DFT results

| Formula | Space group | Theory | Remark | Result |
|---|---|---|---|---|
| LiAc3Co2O9 | #164 | r2SCAN+U | - | energy offset ΔE to the next same-spin valence band 0.00 eV |
| CdBiSb | #1 | r2SCAN+rVV10 | - | real relative permittivity (n² − k²) at 633 nm -20; ε″(633 nm) 25 |
| LaAu9Sn2 | #166 | DFT-r2SCAN | - | per-atom electron population of the occupied La(5d) states 2.0; normalized first moment of the occupied La 5d projected density of states about E_F -3.37 eV; per-atom electron population of the occupied La(4f) states 0.2; normalized first moment of the occupied La 4f projected density of states about E_F -2.61 eV; per-atom electron population of the occupied Au(5d) states 9.7; normalized first moment of the occupied Au 5d projected density of states about E_F -4.57 eV |
| VCoGe | #62 | DFT-r2SCAN | - | bulk modulus B_0 163 GPa |
| Rb2CoFeSe4 | #70 | r2SCAN+rVV10 | - | magnetic moment per atom 0.12 μB per atom |
| Tb3Cu4Ge4 | #71 | DFT-r2SCAN | - | reflectance (λ = 450 nm) 47 %; reflectance (λ = 550 nm) 43 %; reflectance (λ = 633 nm) 48 %; reflectance (λ = 650 nm) 49 % |
| C12H8MnN10 | #2 | r2SCAN+rVV10 | - | m_e*[001] 2.8 m_0; electron effective mass perpendicular to the bc plane 8.6 m_0; electron effective mass m* parallel to the reciprocal axis b* 31 m_0 |
| Eu3Ga2 | #15 | DFT-r2SCAN | metallic, and in good metals electrons carry most of the heat | bulk/shear modulus ratio 2.11; compressional wave velocity 2.81 km s⁻¹; shear sound velocity 1.51 km s⁻¹; mean acoustic wave velocity 1.69 km s⁻¹; Debye temperature 165 K; lower limit of lattice thermal conductivity 0.35 W m-1 K-1 |